Calculated properties

| Compound | Symmetry | System | Theory | Remark | Total energy with respect to the I-42d-ordered phase [meV atom⁻¹] |
|---|---|---|---|---|---|
| AgAlTe2 | Cm | - | WC | doubtful: it includes the strain energy of another functional's geometry | 115.6 |
| Ga2SiSe | Pmm2 | - | MACE-MPA-0 (machine-learned potential) | - | -2.708 |
| GeMgP2 | Amm2 | - | PET-OMat-S (machine-learned potential) | - | 107.4 |
| AgGaSe2 | Aem2 | - | MS1 | doubtful: it includes the strain energy of another functional's geometry | 43.64 |
| As2GeZn | Aem2 | - | PET-OMAD-S (machine-learned potential) | - | 21.68 |
| As2CdSn | Pmm2 | - | DFT-r2SCAN | - | 24.38 |
| Hf2Pt2GaBi | Pmm2 | - | DFT-r2SCAN | - | 30.51 |
| AlCuS2 | P1 | - | CHGNet 0.3.0+D3(BJ) (machine-learned potential) | - | 24.68 |
| AgInSe2 | Amm2 | - | DFT-HSE06 | doubtful: it includes the strain energy of another functional's geometry | 93.60 |
| AlCuTe2 | Ama2 | - | PBE0 | doubtful: it includes the strain energy of another functional's geometry | 43.22 |
| AsCuN2 | C2 | - | rev-vdW-DF2 | doubtful: it includes the strain energy of another functional's geometry | 98.44 |
| ordered Mg0.5Hg0.5Te | Aem2 | - | DFT (LDA) | - | -2.081 |
| As2SnZn | Amm2 | - | r2SCAN0 | doubtful: it includes the strain energy of another functional's geometry | 56.56 |
| ordered GaAs0.5Sb0.5 | Amm2 | - | DFT-r2SCAN | - | 14.50 |
| Al2PAs | P-4m2 | - | DFT-r2SCAN | - | 3.689 |
| CuGaO2 | C2 | C2 order | DFT-r2SCAN | doubtful: it includes the strain energy of another functional's geometry | 62.37 |
| As2HgSn | Pmn21 | - | DFT-PBEsol | - | 32.25 |
| AgAlSe2 | Amm2 | - | DFT-HSE06 | doubtful: it includes the strain energy of another functional's geometry | 158.7 |
| ordered Cd0.5Zn0.5Te | Aem2 | - | DFT-r2SCAN | - | 2.521 |
| ordered In0.5Al0.5Bi | Pmn21 | - | DFT-PBEsol | - | 3.807 |
| ordered Ga0.5Al0.5Bi | Ama2 | - | DFT-PBEsol | - | -0.809 |
| AlLiO2 | Cm | - | SOGGA11-X | doubtful: it includes the strain energy of another functional's geometry | 110.2 |
| LiAlSe2 | Pmm2 | - | WC | doubtful: it includes the strain energy of another functional's geometry | 21.81 |
| As2CdSi | Pmn21 | - | DFT-HSE06 | doubtful: it includes the strain energy of another functional's geometry | 100.4 |
| ordered Mg0.5Zn0.5Se | Aem2 | - | MS2 | doubtful: it includes the strain energy of another functional's geometry | 0.948 |
| AlAsCo2Ta2 | Pmn21 | - | DFT-PBEsol | - | 12.30 |
| CdGeP2 | Cm | - | DFT (LDA) | doubtful: it includes the strain energy of another functional's geometry | 132.9 |
| ordered In0.5Ga0.5Bi | Amm2 | - | OFR2 | doubtful: it includes the strain energy of another functional's geometry | 8.644 |
| BeSiSb2 | Aem2 | - | DFT-PBEsol | - | 24.55 |